First-principles data

crystal & system & method & interatomic distance from Mn to the ligand's O donor atom [Å] & minimum Mn–O(H2O) bond distance [Å] & Mn–H2O bond length (max) [Å] \\
\hline
aqueous [Mn(HO₂)₂(H₂O)₄]⁺ ion & octahedral, quintet, ligand bound by 2 O, protonated at O ×2; ligand, in any protonation state: peroxide & B3LYP-D4/C-PCM with no outer waters & 1.887 & 2.057 & 2.268 \\